| crystal | space group | case | functional | remark | result |
|---|---|---|---|---|---|
| 2H-WSe2 | - | Zn(W) | r2SCAN+rVV10 | the spin is unsure | unpaired-spin count for q = +1 1; Zn site-projected magnetic moment inside the PAW augmentation sphere, defect charge +1 0.01 Bohr magnetons |
| h-BN | - | C(B) | r2SCAN+rVV10 | - | unpaired-spin count for q = +1 0.0; unpaired-spin count for q = 0 1; unpaired-spin count for q = -1 0.0; C site-projected magnetic moment inside the PAW augmentation sphere, defect charge 0 0.39 Bohr magnetons |
| low quartz (SiO2) | - | F(i) | r²SCAN | the spin is unsure; a lower state may be missing; the guest may have taken a host atom's site | unpaired-spin count for q = +1 0.0 |
| sinoite (Si2ON2) | - | B(i) | r²SCAN | the spin is unsure; a lower state may be missing | unpaired-spin count for q = +3 0.0; unpaired-spin count for q = +2 1; unpaired-spin count for q = +1 0.0; unpaired-spin count for q = 0 1; unpaired-spin count for q = -1 0.0; unpaired-spin count for q = -2 1 |
| trigonal Te | P3121 | interstitial Ta | r2SCAN+rVV10 | the spin is unsure; a lower state may be missing | unpaired-spin count for q = +3 0.0; unpaired-spin count for q = +2 1; unpaired-spin count for q = +1 0.0; unpaired-spin count for q = 0 1; unpaired-spin count for q = -1 0.0; Ta site-projected magnetic moment inside the PAW augmentation sphere, defect charge +2 0.38 Bohr magnetons |
| monoclinic Ga2O3 | - | Li(Ga), 4i Wyckoff site, 4 O neighbours, mean distance 1.85 Å | r²SCAN | a lower state may be missing; the spin is unsure | unpaired-spin count for q = -1 1; unpaired-spin count for q = -2 0.0 |
| monoclinic HfO2 | P21/c | Si on Hf's site | r²SCAN | - | unpaired-spin count for q = +4 0.0; unpaired-spin count for q = +3 1; unpaired-spin count for q = +2 0.0; unpaired-spin count for q = +1 1; unpaired-spin count for q = 0 0.0; unpaired-spin count for q = -1 1 |
| ordered In0.125Al0.875N | Cm, no. 8 | Ni(In), chemically ordered alloy | r²SCAN | - | unpaired-spin count for q = +2 1; unpaired-spin count for q = +1 2; unpaired-spin count for q = 0 3; unpaired-spin count for q = -1 2; Ni site-projected magnetic moment inside the PAW augmentation sphere, defect charge +2 0.69 Bohr magnetons; Ni site-projected magnetic moment inside the PAW augmentation sphere, defect charge +1 1.29 Bohr magnetons |